* reaction Mo(CH2CHCH2)Cp(CO)* → Mo(CH2CHCH2)(Cp)* + CO* on Mo(111): harmonic transition-state theory on r2SCAN+rVV10//rev-vdW-DF2 (remark: the same calculation in rev-vdW-DF2 missed its lab check on barriers; a lower minimum than the products' lies just after the saddle) log10 of the backward rate constant in site⁻¹ s⁻¹ at 300 °C and unit coverages 10.0
* 4H-SiC (P63mc) doped with phosphorus to 1.3×10²¹ cm⁻³ (2.78% of the silicon sites), neutral impurity under periodic boundary conditions, cubic-like (k) site surrounded by 4 C, site-symmetry group 3m, cell held at the undoped r2SCAN lattice, without spin-orbit coupling: LAK on r2SCAN geometries (remark: the same calculation in HSE06 missed its lab check; another form is close in energy, and other methods may prefer it) optical effective mass of the undoped host in the rigid-band approximation at the same electron concentration 0.456 m_e, bare plasma frequency ω_p of the pristine host under rigid-band n-type doping to the same carrier density 2.02 eV
* reaction MoO(OH)* + H* → MoO* + H2O* on Mo/Si-terminated tetragonal MoSi2(110): r2SCAN+rVV10//rev-vdW-DF2 (remark: the same calculation in rev-vdW-DF2 missed its lab check; the saddle is only one stage's, and another may be higher; DFT didn't follow the whole path) activation energy relative to the separately adsorbed reactants 1.94 eV
* gallium(III) antimonide (GaSb) (F4̄3m), slip by 1/2[110] on the (001) plane, d = 1.53 Å between the atomic planes on either side of the cut: r²SCAN magnitude of the slip vector 4.336 Å
* 2H-aluminium nitride, Si_Al center, charge 0, spin 1/2, about Cs symmetry, nucleus: Al with 4 N at 1.88 to 1.90 Å, 3.15 Å from the atom with the most spin: HSE (remark: this charge is never the stable one; the isotropic part lacks core polarization) isotropic ²⁷Al HFCC 69.7 MHz, axial part b of the aluminum-27 hyperfine interaction (A∥ = A_iso + 2b) 2.53 MHz
* niobium–ruthenium neutral-atom pair in isolation, lowest-lying state found, classical elastic scattering, repulsive part of the interaction, vs. relative kinetic energy: scalar-relativistic r2SCAN (remark: not checked against measurements) cross section for momentum transfer at an energy of 100 eV 4.35 Å², cross section for momentum transfer at an energy of 300 eV 2.96 Å², cross section for momentum transfer at an energy of 1000 eV 1.75 Å², cross section for momentum transfer at an energy of 3000 eV 0.929 Å²
* SiHCl₂SiCl₂⁻ formation by gas-phase elimination of atomic Cl from Si₂HCl₅⁻, parent molecule: pentachlorodisilane: ωB97M-V//ωB97X-D3(BJ) (remark: not checked against measurements) dissociation energy at 0 K 2.61 eV
* 4H-SiC(0001), with one OH on each top Si atom, aniline adsorbed, 0.98 nm² cell: transition-state theory on optB88-vdW//r2SCAN+rVV10 (remark: not checked against measurements; on the hexagonally stacked one of this polytype's two terraces) Arrhenius desorption activation energy of the intact molecule at 250 °C 0.64 eV, log10 of the first-order rate constant for molecular desorption in s⁻¹ at 150 °C 9.4, log10 of the first-order rate constant for molecular desorption in s⁻¹ at 250 °C 10.9, log10 of the first-order rate constant for molecular desorption in s⁻¹ at 350 °C 11.8, log10 of the first-order rate constant for molecular desorption in s⁻¹ at 450 °C 12.5